Computed values

At the rev-vdW-DF2//r2SCAN+rVV10 level, MgCp2 adsorbed on dried amorphous SiO2, with strained, exposed Si and 1.4 free OH per nm² (undissociated, 0.69 molecules/nm²) (remark: the same calculation in r2SCAN+rVV10 missed its lab check; partly dissociated, with a bond stretched by over 18%; one small patch, and a learned potential made the glass; the surface is metastable, as it has a lower form; at best metastable, as a reacted form is lower in r2SCAN+rVV10) shows an adsorption energy, defined as E(adsorbate/surface) − E(surface) − E(free adsorbate) of -1.05 eV.